DFT results

the vapour-phase ligand metathesis SiH2(CH3)(N(CH3)2) + AlH3 → SiH3N(CH3)2 + AlH2(CH3) was studied in PW6B95-D3(BJ)//ωB97X-D3(BJ) (remark: not checked against measurements), where its enthalpy of reaction at 298 K equals 1.2 kJ/mol.

Within ωB97M-V//ωB97X-D3(BJ), the gas-phase reaction NbCl5 + PH3 → Nb(PH2)Cl4 + HCl (remark: this method missed its lab check on transition metals' reaction enthalpies) is found to have an enthalpy of reaction at 298 K of 63.2 kJ/mol, a Gibbs free energy of reaction at 100 °C and 1 bar of 61.4 kJ/mol, a Gibbs free energy of reaction at 200 °C and 1 bar of 60.5 kJ/mol, a Gibbs free energy of reaction at 300 °C and 1 bar of 59.4 kJ/mol and a Gibbs free energy of reaction at 400 °C and 1 bar of 58.1 kJ/mol.